Computed values

Task: estimate the SOGGA result for B2 AuMg (Pm-3m) (+1.5% biaxial strain in the (001) plane).
Answer: lowest ω_opt(Γ) (< 0 if imaginary) 209.0 cm⁻¹

Task: estimate the PBEsol result for B2PSb (R3m, No. 160) (P = 4 GPa).
Answer: lowest ω_opt(Γ) (< 0 if imaginary) 143.4 cm⁻¹, lattice thermal conductivity at 300 K, averaged over x, y and z 184.0 W/mK, in-plane (⊥ c) lattice thermal conductivity at 300 K 201.8 W/mK, c-axis lattice thermal conductivity at 300 K 148.3 W/mK and isotropic average of the lattice thermal conductivity tensor at 300 K in the absence of isotopic disorder 232.7 W/mK

Task: estimate the PBEsol result for the Ca-In-Au-Al compound CaInAuAl (Cmc21, No. 36).
Answer: resistivity ρ at 300 K 15.7 uOhm cm

Task: estimate the PBEsol result for ZrRuNiZn (F-43m).
Answer: atomic volume 14.4 Å^3/atom

Task: estimate the HSE06+D3 result for hafnium molybdate (P-3m1, No. 164).
Answer: a 5.825 Å, ρ 4.610 g cm⁻³, ⟨dNN⟩ 1.769 Å, shortest center-to-vertex distance in the Mo coordination polyhedron 1.687 Å and distance from Mo to its farthest first-shell neighbor 1.776 Å

Q: What does HSE06 give for CaPtWO6 (calcium platinum tungsten oxide) (P312, No. 149)?
A: The formation energy is -1.85 eV atom⁻¹.

Q: What does HSE06 give for molybdenum monoarsenide (P-6m2, No. 187)?
A: The atomic volume is 15.8 Å^3/atom.

Task: estimate the BEEF-vdW result for As2LaO8Sb (I-4, No. 82) (remark: doubtful: the cell and its end members may not have kept one structure).
Answer: excess enthalpy over a mechanical mixture of I41/a LaAsO4 and I41/a SbAsO4 8.763 meV/atom

Task: estimate the PBEsol result for Ca2Ag2Al (Immm).
Answer: atomic volume 23.3 Å^3/atom

Task: estimate the rVV10 result for Pt2S3Se3Ta (Cm, No. 8).
Answer: atomic volume 21.2 Å^3/atom

Task: estimate the MACE-MPA-0 (machine-learned potential) result for La2Pd2Ge (Immm).
Answer: atomic volume 23.2 Å^3/atom

Q: What does r2SCAN+D3(BJ) give for Y3Lu3WO12 (yttrium lutetium tungsten oxide) (R3, No. 146)?
A: The static dielectric constant ε0 is 22.3.

Q: What does LDA (VWN) give for the Ta-Ir compound TaIr5 (Cmmm, No. 65) (-0.75% equibiaxial strain in (001))?
A: The electronic DOS in a window of about ±0.2 eV centered on the Fermi energy is 0.604 states/eV per atom.

Q: What does r2SCAN+SOC give for MgZr3N (magnesium zirconium nitride) (Pmmm, No. 47) ((100) biaxial strain, ε∥ = -3.6%, ε⊥ = 0)?
A: The electronic DOS in a window of about ±0.2 eV centered on the Fermi energy is 0.486 states/eV per atom, the strain energy Es is 45.99 meV/atom and the direction-averaged in-plane stress σip (positive for tension) is -11.70 GPa.

Q: What does WC give for AgScI4 (silver scandium iodide) (I-4, No. 82) (P = 3 GPa)?
A: The atomic volume is 33.0 Å^3/atom.

Task: estimate the SevenNet-0 (machine-learned potential) result for the Sc-Ru-Ir compound Sc2RuIr (P4/mmm, No. 123).
Answer: G_Hill 39.27 GPa, E_Hill 108.6 GPa, elastic stiffness coefficient c11 209.2 GPa, elastic stiffness coefficient c12 130.1 GPa, elastic stiffness coefficient c13 125.2 GPa and elastic stiffness coefficient c33 210.6 GPa

Task: estimate the r2SCAN-L result for rock-salt TaC (Fm-3m).
Answer: formation energy -0.68 eV atom⁻¹
When TaC (Fm-3m) is measured, the formation enthalpy is -34.2 kcal/mol (NaCl type, 298 K).

Q: What does PET-MAD-S 1.6 (machine-learned potential) give for copper germanium telluride (Imm2, No. 44) (+1% equibiaxial strain in (010)) (remark: without LO-TO splitting)?
A: The highest phonon wavenumber at q = 0 (without LO–TO splitting) is 214 cm⁻¹.

Task: estimate the PBEsol+DMFT result for V2N (Pnnm).
Answer: long-time d-shell moment in the paramagnet (maximum over sites) 0.137 Bohr magnetons, maximum equal-time d-shell moment 1.805 Bohr magnetons and m*/m_band 1.281

Q: What does PET-OMAD-S (machine-learned potential) give for the Au-Cd compound Au3Cd2 (I4/mmm, No. 139) (remark: doubtful: it relaxed to a cell whose proportions differ from the given one's by over 8%)?
A: The atomic volume is 17.9 Å^3/atom.

Task: estimate the PBEsol+D3(BJ) result for MgHg2Te3 (magnesium mercury telluride) (Imm2, No. 44) (P = 4 GPa) (remark: doubtful: it relaxed to a cell whose proportions differ from the given one's by over 8%; without LO-TO splitting).
Answer: highest phonon wavenumber at q = 0 (without LO–TO splitting) 318 cm⁻¹

Q: What does LAK give for CoNiCuGa2 (P3m1)?
A: The atomic volume is 13.7 Å^3/atom.

Q: What does LDA give for the Ca-Ru-Zn compound CaRuZn (Imma, No. 74)?
A: The formation energy is -0.19 eV atom⁻¹.

Q: What does PBEsol give for SrCuYS3 (strontium copper yttrium sulfide) (Cmcm, No. 63)?
A: The computed energy band gap is 1.14 eV.